Computed values

collision-limit rate theory on ωB97M-V//ωB97X-D3(BJ) predicts that the gas-phase ligand exchange Ti(CH3)3I + Al(CH3)3 → Ti(CH3)4 + Al(CH3)2I (remark: not checked against measurements; no saddle was found, and the real rate may be far lower) has a log10 per-collision reaction probability (upper bound, 100 °C, high-pressure limit) of -3.6, a log10 per-collision reaction probability (upper bound, 200 °C, high-pressure limit) of -2.8, a log10 per-collision reaction probability (upper bound, 300 °C, high-pressure limit) of -2.3 and a log10 per-collision reaction probability (upper bound, 400 °C, high-pressure limit) of -2.0.

collision-limit rate theory on ωB97M-V//ωB97X-D3(BJ) predicts that the ligand redistribution TaH3(CH3O)2(g) + BH3(g) → TaH4(CH3O)(g) + BH2OCH3(g) (remark: not checked against measurements; no saddle was found, and the real rate may be far lower; the pair may be trapped as a complex) has a log10 per-collision reaction probability (upper bound, 100 °C, high-pressure limit) of -6.7, a log10 per-collision reaction probability (upper bound, 200 °C, high-pressure limit) of -5.0, a log10 per-collision reaction probability (upper bound, 300 °C, high-pressure limit) of -3.9 and a log10 per-collision reaction probability (upper bound, 400 °C, high-pressure limit) of -3.2.

collision-limit rate theory on ωB97M-V//ωB97X-D3(BJ) predicts that the ligand redistribution ZrHCl3(g) + AlH3(g) → ZrH2Cl2(g) + AlH2Cl(g) (remark: not checked against measurements; no saddle was found, and the real rate may be far lower; the pair may be trapped as a complex) has a log10 per-collision reaction probability (upper bound, 100 °C, high-pressure limit) of -5.5, a log10 per-collision reaction probability (upper bound, 200 °C, high-pressure limit) of -4.1, a log10 per-collision reaction probability (upper bound, 300 °C, high-pressure limit) of -3.2 and a log10 per-collision reaction probability (upper bound, 400 °C, high-pressure limit) of -2.5.

collision-limit rate theory on ωB97M-V//ωB97X-D3(BJ) gives the gas-phase protolysis MoH(O)2I + H2 → MoH2(O)2 + HI (remark: this method missed its lab check on rates; no saddle was found, and the real rate may be far lower) a log10 per-collision reaction probability (upper bound, 100 °C, high-pressure limit) of -17.8, a log10 per-collision reaction probability (upper bound, 200 °C, high-pressure limit) of -14.0, a log10 per-collision reaction probability (upper bound, 300 °C, high-pressure limit) of -11.6 and a log10 per-collision reaction probability (upper bound, 400 °C, high-pressure limit) of -9.9.

collision-limit rate theory on ωB97M-V//ωB97X-D3(BJ) predicts that the reaction CoCl2 + HN(CH3)2 → Co(N(CH3)2)Cl + HCl in the gas phase (remark: this method missed its lab check on rates; no saddle was found, and the real rate may be far lower; the pair may be trapped as a complex) has a log10 per-collision reaction probability (upper bound, 100 °C, high-pressure limit) of -11.9, a log10 per-collision reaction probability (upper bound, 200 °C, high-pressure limit) of -9.3, a log10 per-collision reaction probability (upper bound, 300 °C, high-pressure limit) of -7.6 and a log10 per-collision reaction probability (upper bound, 400 °C, high-pressure limit) of -6.4.